At the r2SCAN+rVV10 level, an unsupported 8-cation-layer HfO2 (011) slab cleaved from the monoclinic P21/c phase (37 Å² surface cell, 3 NH3 added to each of the top and bottom faces) (remark: not checked against measurements; sensitive to the arrangement of H) shows an effective coordination number (ECoN) of cation layer 7 from the higher-vacuum-level surface of 6.7 and an effective coordination number (ECoN) of cation layer 8 from the higher-vacuum-level surface of 6.7. At the r2SCAN+rVV10 level, a free-standing ZrO2 slab (parent phase: polar orthorhombic Pca21, orientation: (101), cation layers: 12) (c as the polar axis, unpassivated, surface polarity assigned as cleaved) (remark: not checked against measurements; the film left that phase as it relaxed, and what it became depends on the search) shows an effective coordination number in cation layer 7, counted from the positively polarized surface of 6.6, an effective coordination number in cation layer 8, counted from the positively polarized surface of 6.6, an effective coordination number in cation layer 9, counted from the positively polarized surface of 6.4, an effective coordination number in cation layer 10, counted from the positively polarized surface of 6.4, an effective coordination number in cation layer 11, counted from the positively polarized surface of 5.9 and an effective coordination number in cation layer 12, counted from the positively polarized surface of 5.2. At the r2SCAN+rVV10 level, a free-standing Hf0.5Zr0.5O2 slab (parent phase: polar orthorhombic Pca21, orientation: (011), cation layers: 8) (polar axis c, Hf and Zr in alternate planes, at -1.5% biaxial strain, with 1 × (OH⁻ added on the positive face and H⁺ added on the negative face) per 36 Å² cell) (remark: not checked against measurements) shows an effective coordination number in cation layer 7, counted from the positively polarized surface of 6.9 and an effective coordination number in cation layer 8, counted from the positively polarized surface of 5.3.